Computed values

[PET-MAD-S 1.6 (machine-learned potential)] NbCu₂CoAl₂ (Pmma, #51): volume = 13.1 Å³/atom
[DFT (PBEsol)] Mn3Co4Ga (P4/mmm): volume = 11.1 Å³/atom